Calculated properties

| crystal | system | method | result |
|---|---|---|---|
| CCCHCC(ads) on (Al,Co)-terminated CoAl(110) with AlCl(ads) already present at 5.5 nm⁻² | 0.91 nm² surface supercell | rev-vdW-DF2 | minimum bond length from adsorbed-species carbon to surface cobalt 1.92 Å; minimum bond length from adsorbed-species carbon to surface aluminum 2.17 Å; longest carbon-carbon bond length in the adsorbate 1.42 Å; carbon–hydrogen bond length in the adsorbate 1.10 Å |
| SiI₂OC(CH₃)(CHC(CH₃)(O))* on mixed Co/Si-terminated CoSi₂(110) | - | rev-vdW-DF2 | minimum bond length from adsorbed-species carbon to surface cobalt 2.09 Å; minimum bond length from adsorbed-species oxygen to surface silicon 1.72 Å; minimum bond length from adsorbed-species carbon to surface silicon 2.00 Å; minimum bond length from adsorbed-species silicon to surface cobalt 2.24 Å; minimum Si-Si bond length between adsorbate and surface 2.69 Å; minimum bond length from adsorbed-species iodine to surface cobalt 2.64 Å |
| CH3C(CH2)(CH3)NH2 adsorbed on Co(0001) | - | rev-vdW-DF2 | minimum bond length from adsorbed-species carbon to surface cobalt 2.07 Å; minimum bond length from adsorbed-species hydrogen to surface cobalt 1.82 Å; minimum bond length from adsorbed-species nitrogen to surface cobalt 2.08 Å; carbon–hydrogen bond length in the adsorbate 1.15 Å; longest carbon-carbon bond length in the adsorbate 1.54 Å; carbon–nitrogen bond length in the adsorbate 1.50 Å |